When Ba5Pb11F32 (space group Pm) is calculated with PBE0, the mean atomic volume is 17 A^3/atom. When Hf3Ni3Bi4 (space group I-43d, No. 220) is calculated with HSE, the calculated smallest direct gap is 1.00 eV. When BaFeSiO4 (space group P21) is calculated with r²SCAN+U, the formation energy per atom is -2.8 eV/atom. When Co3Al3Cr2O12 (space group R-3, No. 148) is calculated with r²SCAN+U, the maximum local moment m_max is 2.40 μ_B, the saturation magnetisation μ_0M_s is 0.00 T and the energetic preference for ferromagnetism over the lowest-lying alternative ordering is -22 meV per magnetic atom.